YFe11Si in Imm2, #44 | DFT (PBEsol) | largest local moment 2.32 μ_B | net magnetization 1.52 T | magnitude of the spin polarisation P at the Fermi energy 2 % | energy gain of the FM state over the most stable alternative spin configuration 14 meV per magnetic atom